Simulation summary

* ZrO$_{2}$ (polar orthorhombic, No. 29) doped with Sc and V on 6.25% and 6.25% of the cation sites respectively, unstressed, one Zr$_{28}$Sc$_{2}$V$_{2}$O$_{64}$ special quasi-random structure, single-domain, long axis labelled 1, positive 3 along the polarization relative to the fluorite parent phase: HSE06 hybrid DFT (remark: not checked against measurements; the polar phase is strongly distorted) piezoelectric coefficient d$_{33}$ -2.0 pm/V, piezoelectric coefficient d$_{31}$ -6.6 pm/V, piezoelectric coefficient d$_{32}$ -3.0 pm/V, piezoelectric coefficient d$_{15}$ -11.8 pm/V, piezoelectric coefficient d$_{24}$ 7.5 pm/V, film piezoelectric modulus d33,f under substrate clamping, along c -4.28 pm/V
* diamond cubic Si (Fd-3m), Ni on Si's site, net spin 1 μB at charge +1 and 0 μB at charge 0: HISS (remark: the spin is unsure; this method missed its lab check) donor level (1+/0) above E$_{v}$ 0.22 eV, donor level (1+/0) below E$_{c}$ 1.21 eV; vs measured: Si (Fd-3m): defect level above the valence band 0.17 eV (single crystal, for Ni, donor, substitutional, DLTS)
* interstitial O$_{2}$ in a-InGaZnO with In:Ga:Zn = 2:1:2, E$_{F}$ = E$_{C}$, O$_{2}$ gas reference, site bordering a void, molecular O$_{2}$ with S = 1 for q = 0, O–Zn bond length 2.45 Å, other O without metal bonds: r2SCAN meta-GGA (remark: a learned potential made the glass; not checked against measurements, and a related check on crystals missed; without dispersion; one site in one model) E$_{form}$, charge state -1 0.70 eV, E$_{form}$, charge state -2 0.59 eV
* gas-phase dissociation TeH(OSiMe3)⁺ → TeH + OSiMe3⁺ (rearranged): ωB97M-V//ωB97X-D3(BJ) (remark: not checked against measurements) D(0 K) 0.53 eV
* unimolecular decomposition MoOFCl⁻ → Cl⁻ + MoOF in vacuum: ωB97M-V//ωB97X-D3(BJ) (remark: not checked against measurements) D(0 K) 2.75 eV
* amorphous SiO$_{2}$ surface with an OH density of 4.1 nm⁻², H2O adsorbed on a full inhibitor layer of butylphosphonic acid (bound by BuPO3H2 + OH* → PC4H10O3* + H2O; 3.4 per nm²), cell footprint 1.45 nm²: transition-state theory on ωB97M-V//r2SCAN+rVV10 (remark: r2SCAN+rVV10 missed its lab check on layers' densities and losses; one patch of a glass that a learned potential made; the slab has a lower form) molecular desorption activation energy from the local Arrhenius slope at 250 °C 0.73 eV, base-10 logarithm of the rate constant for desorption of the intact molecule in s⁻¹ at 150 °C 7.5, base-10 logarithm of the rate constant for desorption of the intact molecule in s⁻¹ at 250 °C 9.1, base-10 logarithm of the rate constant for desorption of the intact molecule in s⁻¹ at 350 °C 10.2, base-10 logarithm of the rate constant for desorption of the intact molecule in s⁻¹ at 450 °C 11.0
* a Si dangling bond (backed by three O) near the interface of SiO2 on Si(001) under 1.5% biaxial compression, 3.3 Å into the amorphous SiO2 from interface 2: HSE06 hybrid DFT (remark: one site in one model; this method missed its lab check) U_eff = E(q+1) + E(q−1) − 2E(q) at q = 0 1.41 eV
* amorphous Ga2O3, O atom (bonded to 3 Ga; 2.85 Å from the defect) at an O vacancy (charge 0; the missing O was bonded to 3 Ga; nearest metals Ga at 1.5 Å, Ga at 1.7 Å, Ga at 2.2 Å, Ga at 3.3 Å and Ga at 3.5 Å): r2SCAN meta-GGA (remark: such values missed their lab check; a learned potential made the glass) ¹⁷O NMR quadrupolar coupling parameter C_Q 4.29 MHz, η (EFG) 0.69
* a 6-atom Co cluster on bare ZrN(100), lowest form found, unreacted with the surface: RPBE (remark: the same calculation in r2SCAN+rVV10 missed its lab check) energy per atom to break the cluster up completely into isolated adatoms on the surface 0.85 eV, binding energy of one atom to the rest of the adsorbed cluster, relative to an isolated adatom (positive if bound) 0.96 eV, formation energy per atom relative to the bulk metal 1.03 eV, E$_{b}$ = (E$_{slab}$ + n E$_{atom}$ − E$_{cluster}$/slab)/n 3.32 eV, energy to split into supported clusters of 4 and 2 atoms 1.62 eV, energy to split into supported clusters of 3 and 3 atoms 2.31 eV
* pair of neutral Fe and Pb atoms in vacuum, b = 0 trajectory on the lowest electronic state found, as a function of relative translational energy: scalar-relativistic PBE0 (remark: not checked against measurements) turning-point distance for a collision energy of 300 eV 0.896 Å, turning-point distance for a collision energy of 1000 eV 0.661 Å, turning-point distance for a collision energy of 3000 eV 0.4818 Å
* AlN (wurtzite), Be content 25% and Ti content 25% of cation sites, zero external stress, random alloy modelled by one Al$_{24}$Be$_{12}$Ti$_{12}$N$_{48}$ SQS: HSE06 hybrid DFT (remark: this method missed its lab check) calculated energy gap (counting any defect levels) 3.05 eV
* second transition state in the aqueous cleavage of the Si-O bond of SiF3-OB(OH)3⁻ (a cluster model of borosilicate glass) by HF2⁻, 3 further explicit waters, etchant at 1 mol/L, associative path; at this point: Si-O forms and H transfer: B3LYP-D4/C-PCM (remark: continuum solvation is poor at so high a charge) d(Si–O) for the bond to the leaving group 1.691 Å, imaginary-mode frequency ν$_{i}$ (magnitude) 96 cm⁻¹, interatomic distance r(Si-O) for the developing bond 2.781 Å, attack angle relative to the bond to the leaving group 75 degrees
* Ge, Mn interstitial defect, in the energetically most favorable arrangement on its migration route: GGA-PBEsol (remark: the same calculation in r2SCAN missed its lab check) diagonal component of the isotropic elastic dipole tensor, P$_{11}$ = P$_{22}$ = P$_{33}$ (charge state +2, E$_{F}$ at VBM, positive for lattice expansion) 5.7 eV
* 4H-SiC (P6$_{3}$mc, hexagonal), substitutional Ir impurity at the Si site, at the 2b Wyckoff position with 4 C nearest neighbours, average distance 1.89 Å: r2SCAN meta-GGA Bader charge on Ir for defect charge state q = +1 0.65 e, Bader charge on Ir for defect charge state q = 0 0.54 e, Bader charge on Ir for defect charge state q = -1 0.40 e, Bader charge on Ir for defect charge state q = -2 0.26 e
* Br in place of one Ni atom 3.3 Å below the Ni/Si-terminated NiSi(010) surface, axes b < a < c: RPBE on rescaled rev-vdW-DF2 geometries (remark: the same calculation in rev-vdW-DF2 missed its lab check on pure metals; metastable, as a structure with a displaced host atom lies lower) substitutional defect formation energy E$_{f}$ (Br source: gaseous HBr − ½ H$_{2}$, Ni sink: ferromagnetic solid Ni) 5.64 eV
* bare (0001)-oriented ruthenium surface, ordered monolayer of the thiol C8H18S (R-SH → RS* + ½ H2, R = octyl), Γ = 3.97 molecules nm⁻², 1/cell: rev-vdW-DF2 (remark: this kind of calculation missed its lab check; such tilts were far too large) polar angle of the tail axis measured from the substrate normal 47 degrees
* β-Si3N4(10-10) with 4.5 NH2 and 4.5 NH per nm², reaction NH2* + HCOOH → O2CH* + NH3 (surface group's replacement), 1.32 nm² cell: transition-state theory on r2SCAN+rVV10 (remark: not checked against measurements; a barrierless path may exist) log10 r (r in s⁻¹ per free site), from the gas phase at 1 Torr and 200 °C -1.0, log10 r (r in s⁻¹ per free site), from the gas phase at 1 Torr and 300 °C -0.7, log10 r (r in s⁻¹ per free site), from the gas phase at 1 Torr and 400 °C -0.5, log10 of the rate constant in s⁻¹ from the adsorbed state at 100 °C -2.4, log10 of the rate constant in s⁻¹ from the adsorbed state at 200 °C 0.7, log10 of the rate constant in s⁻¹ from the adsorbed state at 300 °C 2.7
* amorphous oxide with a metal composition of In:Ga:Zn = 1:3:2, Ga atom (bonded to 4 O; 3.00 Å from the defect) at interstitial H (charge +1; as a hydroxyl; nearest metals Zn at 2.4 Å, In at 2.4 Å, Zn at 2.5 Å, Zn at 2.7 Å and Zn at 2.7 Å): HSE06 on r2SCAN geometries (remark: such values missed their lab check; a learned potential made the glass; the sign means little, as η is near 1) C_Q(⁷¹Ga) -12.3 MHz
* C dangling bond on a top-layer C_Si antisite back-bonded to three C atoms near the polar-face SiO$_{2}$/4H-SiC interface (model 4), 0.9 Å into the 4H-SiC from interface 1, the Si face, (0001), of 4H-SiC against SiO2, total charge 0, reaction: C-H + HF → C-F + H2: RPBE (remark: one path at one site in one model; an end point may not be fully relaxed; not checked against measurements) reaction energy, ΔE 1.00 eV
* reaction CHClBr$_{2}$⁺(g, rearranged) → CClBr$_{2}$(g) + H⁺(g): ωB97M-V//ωB97X-D3(BJ) (remark: not checked against measurements) D(0 K) 7.27 eV
* Cu(100) with Zn in a quarter of its top layer: r2SCAN+rVV10 (remark: the added element's arrangement is assumed) d-band centre of top-layer Cu with respect to E$_{F}$ -2.63 eV, d-band centre of top-layer Zn with respect to E$_{F}$ -7.28 eV
* otherwise H-covered Si(001)-2×1, reaction SiH2Cl2(g) → SiH2Cl* + Cl* (dissociative adsorption) at the two atoms of one dimer (bare Ge and bare Ge), 2.36 nm² cell: transition-state theory on RPBE//r2SCAN+rVV10 (remark: r2SCAN+rVV10 missed its lab check on barriers) log10 r (r in s⁻¹ per free site), from the gas phase at 1 Torr and 400 °C -3.2, log10 r (r in s⁻¹ per free site), from the gas phase at 1 Torr and 600 °C -2.1, log10 r (r in s⁻¹ per free site), from the gas phase at 1 Torr and 800 °C -1.4, log10 r (r in s⁻¹ per free site), from the gas phase at 1 Torr and 1000 °C -0.9
* Mo (110), bare, dicarbonyl(methylcyclopentadienyl)(nitrosyl)molybdenum adsorbed on a full inhibitor layer of acetic acid (bound by AcOH → C2H3O* + O* + ½ H2; 3.9 per nm²), cell footprint 1.54 nm²: rev-vdW-DF2//r2SCAN+rVV10 (remark: not checked against measurements) ΔE$_{ads}$ for the molecularly adsorbed state (negative = stable) -0.63 eV
* amorphous InGaZnO4 of low density (4.75 g/cm³), O atom (bonded to 2 In and 2 Zn; 2.71 Å from the defect) at an O vacancy (charge +2; the missing O was bonded to 1 In and 3 Zn; nearest metals In at 2.0 Å, Zn at 2.0 Å, Zn at 2.3 Å, Zn at 3.1 Å and Zn at 3.2 Å): r2SCAN meta-GGA (remark: such values missed their lab check; a learned potential made the glass) ¹⁷O NMR quadrupolar coupling parameter C_Q -2.92 MHz, η (EFG) 0.82
* Sn on P's site in free-standing monolayer phosphorene: r2SCAN+rVV10 (remark: the carrier is lower when delocalised; the same atoms are lower as another defect; such values missed their lab check) donor level (1+/0) above E$_{v}$ -0.88 eV, donor level (1+/0) below E$_{c}$ 1.92 eV, ε(+1/0) − E$_{vac}$ -6.08 eV
* alpha-Al$_{2}$O$_{3}$, N interstitial defect, charge 0, spin 1/2, about C1 symmetry, nucleus: O with 4 Al at 1.83 to 2.08 Å, 2.35 Å from the atom with the most spin: r2SCAN on HSE06 geometries (remark: the sign means little, as η is near 1) e²qQ/h for ¹⁷O -2.08 MHz
* added Li atom in a-TiO$_{2}$, q = +1, midgap Fermi level, mean over the most stable site in each supercell: r2SCAN meta-GGA (remark: not checked against measurements; a learned potential made the glass) solution energy with bulk lithium as the reference state -3.79 eV, solution energy (atomic Li reference) -5.37 eV
* amorphous oxide with a metal composition of In:Ga:Zn = 4:2:3, In atom (bonded to 4 O; to 5 O without the defect; 2.32 Å from the defect) at an O vacancy (charge 0; the missing O was bonded to 1 In, 1 Ga and 1 Zn; nearest metals Ga at 1.6 Å, Zn at 1.7 Å, In at 2.3 Å, In at 3.0 Å and Zn at 3.1 Å): r2SCAN meta-GGA (remark: not checked against measurements; a learned potential made the glass; with the core hole its sign may differ) initial-state indium 1s core-electron binding energy minus its mean value in the film without defects 0.69 eV, change in the atom's initial-state In 1s binding energy on introducing the defect 0.46 eV
* bare TiN(100) surface, C atom (bonded to 3 H and C) of intact adsorbed Pt(MeCp)Me3, at a coverage of 0.86/nm²: r2SCAN ΔSCF on r2SCAN+rVV10 geometries (remark: not checked against measurements; partly dissociated, with a bond stretched by over 18%) core-level C 1s binding-energy shift (relative to C bonded to 3 H and C in gaseous Pt(MeCp)Me3, after adding the adsorbate-free surface's work function) -2.30 eV, initial-state part of the C 1s shift (relative to C bonded to 3 H and C in gaseous Pt(MeCp)Me3, after adding the adsorbate-free surface's work function) -0.34 eV, final-state (screening) part of the C 1s shift (relative to C bonded to 3 H and C in gaseous Pt(MeCp)Me3, after adding the adsorbate-free surface's work function) -1.96 eV
* (CH$_{3}$)$_{3}$CNH$_{2}$ on W(110): rev-vdW-DF2 shortest N-W distance (adsorbate N, surface W) 2.32 Å, longest C–C bond in the adsorbed species 1.53 Å, intra-adsorbate C–N bond length 1.51 Å
* baddeleyite-type HfO$_{2}$, substitutional vanadium impurity at the Hf site, overall spin moment 2 μB when the defect charge is -1, 3 μB when it is -2: r2SCAN meta-GGA (remark: the host also self-traps holes; such energies were too low in their lab check) vertical luminescence energy for valence-band hole capture, initial defect charge -2 2.94 eV
* reaction of Al(N(CH3)2)3* with RuCl2(CO)3* to form Al(N(CH3)2)3Cl* and RuCl(CO)3* on Al-terminated RuAl(100): RPBE//rev-vdW-DF2 (remark: close to its periodic image, so may depend on the cell's size; further bonds break past the saddle) energy barrier measured from the isolated adsorbed reactants 1.53 eV